Task: estimate the optB88-vdW//r²SCAN+rVV10 result for MoOCl4 adsorbed on a full inhibitor layer of ethanol (bound by EtOH + OH* → C2H5O* + H2O; 5.4 per nm²), less one molecule per cell, on amorphous Al<sub>2</sub>O<sub>3</sub> surface bearing 7.2 OH groups per nm² (1.11 nm² of surface per supercell) (remark: not checked against measurements; one patch of a glass that a learned potential made; the slab has a lower form).
Answer: molecular adsorption energy (negative if bound) -1.07 eV

Q: What does r²SCAN+rVV10 give for tetrakis(ethylmethylamido)hafnium adsorbed on a full inhibitor layer of butanal (bound by butanal → C4H7O* + ½ H2; 3.8 per nm²) on bare Ru(0001) surface (1.57 nm² of surface per supercell) (remark: not checked against measurements)?
A: The molecular adsorption energy (negative if bound) is -0.84 eV.